Within PBE0-D3(BJ)//ωB97X-D3(BJ), the gas-phase protolysis WH2Cp2 + HCl → WHCp2Cl + H2 (remark: the same calculation in ωB97M-V missed its lab check on activation energies) is found to have a H(TS) − H(separated reactants) at 298 K on the singlet (S = 0) surface of 112.7 kJ/mol.

Within r²SCAN+rVV10//rev-vdW-DF2, Co(PF2)(PF3)2 adsorbed on the Al/Co termination of CoAl(110) (remark: the same calculation in rev-vdW-DF2 missed its lab check; the program warned about an electronic state; the slab's lower magnetic state isn't used) is found to have a ΔE_form (ref. Co(s), HF(g), PH3(g), H2(g)) of -8.14 eV.